DFT results

α-cristobalite SiO2(101) slab bearing 4.9 single silanols (≡Si-OH) per square nanometer of surface, band of the torsion of OH bonded to Si (one mode per cell) at the reacting site after the step Ge-O-H* + HfCl4 → Ge-O-HfCl3* + HCl (earlier: GeCl4 binds at O-H and loses Cl as HCl, then H2O replaces the grafted group's Cl with OH, releasing HCl (three times)), slab model with a cell area of 1.6 nm² by PBEsol (remark: not checked against measurements; the product may have lower forms; less sure, as it couples to atoms that were held) => absolute IR intensity A per cell (E-field perpendicular to the surface) 2.9 km/mol